Calculated properties

We ran r2SCAN+rVV10 on K₅AgAs₂ in P6₃/mmc and found that its average volume per atom is 34.0 Å³ per atom.
We ran r²SCAN on VFe₂Be in Fm3̄m and found that its average volume per atom is 10.2 Å³ per atom.
When FeCo7 in R-3m is calculated with r²SCAN, the average volume per atom is 10.8 Å³ per atom.
When Gd₄BiO₄Br in C2/m is calculated with r2SCAN+rVV10, the average volume per atom is 19.7 Å³ per atom.
We ran r²SCAN on ThZrO₄ in P2₁/c and found that its average volume per atom is 13.2 Å³ per atom.
We ran r²SCAN on RbO₃ in Amm2 and found that its average volume per atom is 19.3 Å³ per atom.
When CaAl2SiO6 in Cc is calculated with r²SCAN, the average volume per atom is 10.5 Å³ per atom.
We ran PBE on Cu(AsF₆)F in Imma and found that its average volume per atom is 15.9 Å³ per atom.